Calculated properties

Al [Fm-3m], cleavage through a sheet of Si on Al sites in the (111) plane, 3.63 Si per nm² or 1 per 4 primitive cells of the plane, neutral cell, cut between atomic planes 2.30 Å apart
functional: PBEsol on rescaled r2SCAN geometries
remark: not checked against measurements
relaxed cleavage energy (sum over both faces): 1.91 J/m2

copper (Cu) [Fm-3m], (100) cleavage through a layer of substitutional Sn on Cu sites, 3.92 Sn per nm² or 1 per 4 primitive cells of the plane, neutral cell, cut between atomic planes 1.79 Å apart
functional: RPBE on rescaled r2SCAN geometries
remark: not checked against measurements
relaxed cleavage energy (sum over both faces): 1.789 J/m2